Simulation summary

## HfVCr [Imma]
r²SCAN results
net magnetic moment: 0.00 μB per atom

## Ga8As7N [F-43m]
r²SCAN results
net magnetic moment: 0.00 μB per atom

## Sr3Mo4O12 [Im-3m]
r²SCAN results
net magnetic moment: 0.00 μB per atom

## YScO3 [R3c]
r²SCAN results
net magnetic moment: 0.00 μB per atom

## pyrochlore yttrium pyrogermanate [Fd-3m]
r²SCAN results
net magnetic moment: 0.00 μB per atom

## CsRb2LuNb2O8 [P-3m1]
r²SCAN results
net magnetic moment: 0.00 μB per atom

## DyNiGe2 [Immm]
r²SCAN results
remark: 4f moments left out
net magnetic moment: 0.00 μB per atom

## Y3NiRh2Al3 [P-62m]
GGA-PBEsol results
net magnetic moment: 0.00 μB per atom

## Mn2Fe3Ge [P63/mmc]
r²SCAN results
remark: the magnetic order is undecided
net magnetic moment: 2.40 μB per atom

## ZrTi3Re4 [Im-3m]
GGA-PBEsol results
net magnetic moment: 0.00 μB per atom

## MgAl2Te4 [Fd-3m]
r²SCAN+rVV10 results
net magnetic moment: 0.00 μB per atom

## Al28Ti3O45 [P321]
r²SCAN results
net magnetic moment: 0.00 μB per atom

## Sc2InSbTe2 [P-4m2]
GGA-PBEsol results
net magnetic moment: 0.00 μB per atom

## ScTi14Re5OsB18 [Amm2]
r²SCAN results
net magnetic moment: 0.00 μB per atom

## Ti2ReCo2Be [P4/mmm]
GGA-PBEsol results
net magnetic moment: 0.00 μB per atom

## Ta2N3F [C2/m]
r²SCAN results
net magnetic moment: 0.00 μB per atom

## Ti2Ni8IrPtAl4 [P4/mmm]
GGA-PBEsol results
net magnetic moment: 0.00 μB per atom

## Ta2Cr3Ge [P63/mmc]
r²SCAN results
net magnetic moment: 0.00 μB per atom

## Ge2Si2O7 [C2/c]
r²SCAN results
net magnetic moment: 0.00 μB per atom

## Li3Zn2Be8B3O16 [P-4]
r²SCAN results
net magnetic moment: 0.00 μB per atom

## Bi3Re2O9 [C2/m]
r²SCAN results
net magnetic moment: 0.00 μB per atom

## A15 W3Si [Pm-3n]
r²SCAN results
net magnetic moment: 0.00 μB per atom

## V3N2 [R-3c]
r²SCAN+rVV10 results
net magnetic moment: 0.00 μB per atom

## NbMo2BC [Cmcm]
r²SCAN results
net magnetic moment: 0.00 μB per atom

## Hf2Ni [I4/mcm]
GGA-PBEsol results
net magnetic moment: 0.00 μB per atom

## Mg4HgAl2Te8 [I-4m2]
r²SCAN+rVV10 results
net magnetic moment: 0.00 μB per atom

## Y2(O2)3 [R-3c]
r²SCAN results
net magnetic moment: 0.00 μB per atom

## ErIr3B2 [P6/mmm]
r²SCAN results
remark: 4f moments left out
net magnetic moment: 0.00 μB per atom

## Sc6In2O [Fm-3m]
r²SCAN results
net magnetic moment: 0.42 μB per atom

## Ta3Re2CoSi2B [P-62m]
r²SCAN results
remark: the magnetic order is undecided
net magnetic moment: 0.00 μB per atom

## LiPaN2 [P2/m]
r²SCAN results
net magnetic moment: 0.00 μB per atom

## BiMgCdInO6 [R3]
r²SCAN results
net magnetic moment: 0.00 μB per atom